DFT-r2SCAN run on Zn2Al2S5 (P21) (remark: signs depend on the cell's orientation) finished: piezoelectric stress coefficient (e34) = 0.13 C/m², piezoelectric stress coefficient (e36) = 0.01 C/m²
r²SCAN and HSE06 run on CaFeOSe (Cmc21, no. 36) (remark: signs depend on the cell's orientation) finished: piezoelectric stress coefficient (e15) = -0.24 C/m², piezoelectric stress coefficient (e24) = -0.23 C/m², piezoelectric stress coefficient (e31) = -0.13 C/m², piezoelectric stress coefficient (e32) = -0.27 C/m², piezoelectric stress coefficient (e33) = -0.01 C/m²
r²SCAN+rVV10 and r²SCAN run on InSe3 (P1) (remark: signs depend on the cell's orientation) finished: piezoelectric stress coefficient (e11) = 0.46 C/m², piezoelectric stress coefficient (e12) = -0.18 C/m², piezoelectric stress coefficient (e13) = -0.17 C/m², piezoelectric stress coefficient (e14) = 0.04 C/m², piezoelectric stress coefficient (e15) = -0.05 C/m², piezoelectric stress coefficient (e16) = -0.07 C/m²
r²SCAN+rVV10 and r²SCAN run on C4H5LiO6 (P21) (remark: signs depend on the cell's orientation) finished: piezoelectric stress coefficient (e34) = 0.01 C/m², piezoelectric stress coefficient (e36) = 0.10 C/m²